Simulation summary

1. OH-terminated monoclinic HfO2(-111) (2.3 terminal and 2.3 bridging OH nm⁻²), reaction MoO2Cl2 → MoO2Cl* + Cl* at a full inhibitor layer of butanethiol (bound by BuSH + OH* → C4H9S* + H2O; 3.8 per nm²), 1.31 nm² slab cell, gas phase at 10 Pa: transition-state theory on ωB97M-V//r2SCAN+rVV10 (remark: not checked against measurements; from a constrained structure, not a true saddle; in the adsorbed product the ligand only bridges to the surface; the product can fall back, so it assumes a further step that takes 1 s; the top may be a constrained point on the way into the layer; the top of the way in, as none of the reaction's own was located; with estimated vibrations) log10 of the net rate per site in s⁻¹, ignoring competing reactions (250 °C) -1.7, log10 of the net rate per site in s⁻¹, ignoring competing reactions (400 °C) -4.2, log10 of the net rate per site in s⁻¹, ignoring competing reactions (550 °C) -5.8
2. clean Ru(0001), reaction [C6H6N]* + Si(OH)(OtBu)3 → OH* + [C6H6N]Si(OtBu)3* (Si(OH)(OtBu)3 = tris(tert-butoxy)(hydroxy)silane) at a full inhibitor layer of aniline (bound by aniline → C6H6N* + ½ H2; 1.9 per nm²), 1.57 nm² slab cell, gas phase at 10 Pa: transition-state theory on r2SCAN+rVV10 (remark: not checked against measurements; an unconfirmed saddle; the product can fall back, so it assumes a further step that takes 1 s; with estimated vibrations) log10 of the net rate per site in s⁻¹, ignoring competing reactions (150 °C) -8.8, log10 of the net rate per site in s⁻¹, ignoring competing reactions (250 °C) -8.7, log10 of the net rate per site in s⁻¹, ignoring competing reactions (350 °C) -9.8